Within GGA-PBEsol, BeGeAs2 in I-42d is found to have a bulk modulus B of 75 GPa.
CoNi3 in R-3m, no. 166 (under biaxial strain of +0.8% in the (0001) plane) was studied in EAM (force field), where its energy relative to the unstrained structure equals 1.310 meV/atom and its average in-plane stress (σxx + σyy)/2 (tensile > 0) equals 2.255 GPa.
Ga2InLuN4 in I-4, no. 82 was studied in r²SCAN, where its mass per unit volume equals 7.428 g/cc, its average distance from each atom to its closest neighbor equals 2.018 Å, its lattice parameter along the a axis equals 4.824 Å, its cell length c equals 9.324 Å and its avg. NN distance at the Lu site (4 neighbors) equals 2.182 Å.
Within GGA-PBEsol, Ga3P2Sb in Cm, no. 8 is found to have a volume per atom of 22.7 A^3/atom.
Within SevenNet-0 (machine-learned potential), AgCs3Te in P63/m, no. 176 (uniaxially strained by -1.5% along [0001]) is found to have a volume per atom of 50.0 A^3/atom.
Within r2SCAN+D3(BJ), B2BaCdO6Sr in Cm, no. 8 is found to have a volume per atom of 12.9 A^3/atom.
P2ScY2Zr in Immm, no. 71 was studied in GGA-PBEsol, where its bulk modulus B equals 99 GPa.
Within rVV10, Mo3S2Se3Te in Cm, no. 8 is found to have a volume per atom of 21.2 A^3/atom.